Calculated properties

Ir8Ni (I4/mmm, #139), -1.5% axial strain in the [100] direction by GFN1-xTB (tight binding) -> energy relative to the unstrained cell 2.543 meV/atom, uniaxial stress, positive in tension -3.638 GPa
FeCo8 (I4/mmm, #139), -2% axial strain in the [100] direction by PBEsol (remark: doubtful) -> energy relative to the unstrained cell 4.118 meV/atom
ZnCd4S4Se (P1, #1), -1% axial strain in the [010] direction by Stillinger-Weber (force field) -> energy relative to the unstrained cell 0.739 meV/atom, uniaxial stress, positive in tension -0.990 GPa
VS2H (R3m, #160), +2% axial strain in the [1-100] direction by CHGNet 0.3.0+D3(BJ) (machine-learned potential) (remark: doubtful: it relaxed to a cell whose proportions differ from the given one's by over 8%) -> energy relative to the unstrained cell 1.666 meV/atom, uniaxial stress, positive in tension 2.452 GPa
Ti2MnIr2PdAl2 (P-4m2, #115), (001) in-plane biaxial strain of +0.8% by MACE-MPA-0 (machine-learned potential) -> energy relative to the unstrained cell 0.493 meV/atom, mean in-plane stress, positive in tension 0.675 GPa
Sc2TaCo (Imm2, #44), (010) in-plane biaxial strain of +2% by PET-OMAD-S (machine-learned potential) -> energy relative to the unstrained cell 9.012 meV/atom, mean in-plane stress, positive in tension 3.973 GPa
Pb4MnSe2Te3 (I4mm, #107), +2.4% biaxial (001) strain at constant perpendicular cell length by MACE-MPA-0 (machine-learned potential) (remark: not the ground state) -> energy relative to the unstrained cell 10.73 meV/atom, mean in-plane stress, positive in tension 2.134 GPa
SnPtSSe3 (P3m1), +0.75% shear strain between [0001] and [11-20] by r²SCAN+D3(BJ) -> energy relative to the unstrained cell 0.049 meV/atom, shear stress 0.091 GPa
SrPd4O8 (R-3m), -1.5% biaxial strain in the (0001) plane by r2SCAN -> energy relative to the unstrained cell 4.495 meV/atom, mean in-plane stress, positive in tension -3.273 GPa
Ni3CuAl2 (P3m1, #156), (11-20) in-plane biaxial strain of -2.4% by r2SCAN (remark: doubtful) -> energy relative to the unstrained cell 13.10 meV/atom
TaNbZn4Tl2 (P4/mmm, #123), (110) in-plane biaxial strain of +0.5% by PET-OMat-S (machine-learned potential) -> energy relative to the unstrained cell 0.539 meV/atom, mean in-plane stress, positive in tension 0.954 GPa
AgCuSnTe3 (P21/m), -1.6% uniaxial strain along [100] by SevenNet-l3i5 (machine-learned potential) -> energy relative to the unstrained cell 1.010 meV/atom, uniaxial stress, positive in tension -0.694 GPa
molybdenum(VI) oxide (Cmcm, #63), (100) in-plane biaxial strain of +0.8% by rev-vdW-DF2 -> energy relative to the unstrained cell 0.621 meV/atom, mean in-plane stress, positive in tension 1.407 GPa
SrIn2SnO6 (R-3), +0.5% biaxial strain in the (0001) plane by PBEsol -> energy relative to the unstrained cell 0.583 meV/atom, mean in-plane stress, positive in tension 1.391 GPa
BaCaRh4In2 (P2/m, #10), (001) in-plane biaxial strain of +1.2% by PET-OMat-S (machine-learned potential) -> energy relative to the unstrained cell 1.967 meV/atom, mean in-plane stress, positive in tension 1.055 GPa
TlSe-type InGaSe2, +3.6% biaxial (001) strain at constant perpendicular cell length by r2SCAN -> energy relative to the unstrained cell 12.14 meV/atom, mean in-plane stress, positive in tension 1.897 GPa